Compound; Symmetry; System; Functional; Result
CuCo2Ru2; I4mm; -; r2SCAN; "average DOS within approximately ±0.2 eV of the Fermi level 0.970 states/eV per atom; spin polarization near EF -17.30 %; highest spin magnetic moment among all atomic sites 1.937 μB"
InAuAs2; C2/m; -; vdW-DF2; "average DOS within approximately ±0.2 eV of the Fermi level 0.245 states/eV per atom; average electron speed at the Fermi level 8.504 10⁵ m/s"
W2NbTa; Fm-3m; -; WC; "average DOS within approximately ±0.2 eV of the Fermi level 0.661 states/eV per atom; average electron speed at the Fermi level 7.287 10⁵ m/s"
TaC2; P6/mmm; on the lattice of TaB2; LDA+SOC; "average DOS within approximately ±0.2 eV of the Fermi level 0.487 states/eV per atom; average electron speed at the Fermi level 7.669 10⁵ m/s"
Sn2Au3Ni3; Pm; biaxial ε∥ = -0.8%, (001) plane; r2SCAN; "average DOS within approximately ±0.2 eV of the Fermi level 0.490 states/eV per atom; E(ε) − E(0) 0.359 meV per atom; mean biaxial stress (tension positive) -0.759 GPa"
Ga2InAgLa; Imm2; at the lattice parameters of LaCuInGa2; PBEsol; average DOS within approximately ±0.2 eV of the Fermi level 0.275 states/eV per atom
Al2FeTa6; P-62m; at the lattice parameters of Zr6FeAl2; PBEsol; average DOS within approximately ±0.2 eV of the Fermi level 0.792 states/eV per atom
Ca2CuO3; Immm; at 5 GPa; HSE06; average DOS within approximately ±0.2 eV of the Fermi level 0.085 states/eV per atom
VS; I4_1md; at the lattice parameters of NbS; PBEsol; "average DOS within approximately ±0.2 eV of the Fermi level 1.102 states/eV per atom; average electron speed at the Fermi level 2.239 10⁵ m/s; shear modulus (VRH average) 67.21 GPa; Young's modulus (Voigt–Reuss–Hill average) 158.4 GPa; elastic modulus C11 191.7 GPa; elastic modulus C12 24.43 GPa"
Cu5Ni2Al; C2/m; under an applied pressure of 5 GPa; r2SCAN; average DOS within approximately ±0.2 eV of the Fermi level 0.371 states/eV per atom
Cr2B3; Cmcm; uniaxial [010] strain of +1%; PBEsol; "average DOS within approximately ±0.2 eV of the Fermi level 0.621 states/eV per atom; E(ε) − E(0) 1.188 meV per atom; longitudinal stress in uniaxial tension (+) or compression (−) 5.407 GPa"
Cu3In2; C2/m; -; BEEF-vdW; average DOS within approximately ±0.2 eV of the Fermi level 0.253 states/eV per atom